First-principles data

When neutral Te_Se in MoW₃Se₂Te₆ (P6̄m2) (36-site supercell) is calculated with HSE06 hybrid DFT, the computed max. energy gap near EF is 0.885 eV and the computed occupied-unoccupied gap is 0.885 eV.